Simulation summary

Task: estimate the BEEF-vdW result for the (100) surface of Ca2BiF (P21/c) (8.8 Å film) (remark: doubtful: it includes the strain energy of another functional's geometry).
Answer: surface energy per unit area 0.47 J/m2

Task: estimate the hybrid DFT (HSE06) result for MgCa₅S₆ (010) (C2/m) (slab thickness = 5.9 Å).
Answer: surface energy per unit area 1.02 J/m2

Q: What does DFT (r2SCAN) give for the (010) face of FeNb₂O₆ (ferrous niobate) (C2/m) (slab thickness = 7.5 Å)?
A: The surface energy per unit area is 0.88 J/m2.

Task: estimate the DFT-PBEsol result for the (11-20) surface of Ag6Cu (R-3) (7.5 Å film).
Answer: surface energy per unit area 1.24 J/m2

Q: What does DFT-PBEsol give for Zn₄Pd₅Zr (101) (P4/mmm) (slab thickness = 11.8 Å)?
A: The surface energy per unit area is 1.83 J/m2.

Task: estimate the mBEEF result for Sn₂Mg₂Ca₂Ba (10-11) (R-3m) (slab thickness = 8.7 Å) (remark: doubtful: it includes the strain energy of another functional's geometry).
Answer: surface energy per unit area 0.72 J/m2

Q: What does PET-OMat-S (machine-learned potential) give for SnAg₂BeS₄ (100) (I-42m) (slab thickness = 13.1 Å)?
A: The surface energy per unit area is 0.63 J/m2.

Q: What does r²SCAN+SOC give for the (11-20) surface of Mg6Pd2Zn (P-3m1) (9.2 Å film) (remark: doubtful: it includes the strain energy of another functional's geometry)?
A: The surface energy per unit area is 0.90 J/m2.

Task: estimate the DFT (LDA) result for the (110) surface of Ga (Cmcm) (7.9 Å film) (remark: doubtful: it includes the strain energy of another functional's geometry).
Answer: surface energy per unit area 0.57 J/m2
In experiments on Ga (Cmce), the mean surface energy is 0.77 J/m² (293 K).

Task: estimate the LAK result for GaIn₄As₅ (11-20) (R3m) (slab thickness = 4.2 Å) (remark: doubtful: it includes the strain energy of another functional's geometry).
Answer: surface energy per unit area 0.45 J/m2

Task: estimate the r²SCAN+SOC result for the (010) surface of NbW4Mo (Amm2) (9.5 Å film) (remark: doubtful: it includes the strain energy of another functional's geometry).
Answer: surface energy per unit area 3.95 J/m2

Q: What does HISS give for AlRh₂Ti (100) (I4/mmm) (slab thickness = 8.2 Å) (remark: doubtful: it includes the strain energy of another functional's geometry)?
A: The surface energy per unit area is 2.63 J/m2.

Task: estimate the DFT (r2SCAN) result for Sn₂Sc₆O (111) (Fm-3m) (slab thickness = 20.5 Å).
Answer: surface energy per unit area 1.19 J/m2

Task: estimate the DFT (r2SCAN) result for Zn₃Cu₂Ni (101) (P4/mmm) (slab thickness = 10.4 Å).
Answer: surface energy per unit area 1.57 J/m2

Task: estimate the PET-OMat-S (machine-learned potential) result for CoSrGe₂ (11-20) (R-3m) (slab thickness = 8.0 Å).
Answer: surface energy per unit area 0.79 J/m2

Q: What does hybrid DFT (HSE06) give for the (001) face of Mg₂GeO₄ (magnesium orthogermanate) (Fddd) (slab thickness = 10.8 Å)?
A: The surface energy per unit area is 1.10 J/m2.

Task: estimate the DFT (LDA) result for Cd₂Cu₉Ca (100) (P4/mbm) (slab thickness = 4.1 Å) (remark: doubtful: it includes the strain energy of another functional's geometry).
Answer: surface energy per unit area 1.92 J/m2

Q: What does DFT (r2SCAN) give for ZnW₂Ti₃ (110) (P4/mmm) (slab thickness = 9.0 Å)?
A: The surface energy per unit area is 2.39 J/m2.

Task: estimate the DFT-PBEsol result for the (11-20) surface of Ta3TiC4 (R-3m) (4.7 Å film).
Answer: surface energy per unit area 3.89 J/m2

Q: What does SevenNet-l3i5 (machine-learned potential) give for Ti₆O (010) (Cmmm) (slab thickness = 12.2 Å)?
A: The surface energy per unit area is 1.47 J/m2.

Task: estimate the DFT-PBEsol result for Ni₂PdGe₂ (010) (Pm) (slab thickness = 12.9 Å).
Answer: surface energy per unit area 1.59 J/m2

Q: What does DFT (r2SCAN) give for the (010) surface of CoCu4Al5 (C2/m) (6.0 Å film)?
A: The surface energy per unit area is 1.62 J/m2.

Q: What does DFT (LDA) give for the (010) surface of Zn5S2SeTe2 (Cm) (8.1 Å film) (remark: doubtful: it includes the strain energy of another functional's geometry)?
A: The surface energy per unit area is 0.50 J/m2.

Task: estimate the SevenNet-l3i5 (machine-learned potential) result for HgCd₂S₂Se (100) (Cmc2₁) (slab thickness = 12.6 Å).
Answer: surface energy per unit area 0.29 J/m2